| crystal | space group | theory | second-order elastic constant C44 [GPa] | Poisson's ratio νH in the Hill approximation | polycrystalline longitudinal sound velocity [km/s] | isotropic aggregate VS [km/s] | elastic Debye temperature θD [K] |
|---|---|---|---|---|---|---|---|
| Y₂HfN₃ (yttrium hafnium nitride) | I4/mmm | MACE-MPA-0 (machine-learned potential) | 125.0 | 0.215 | 6.583 | 3.967 | 546.5 |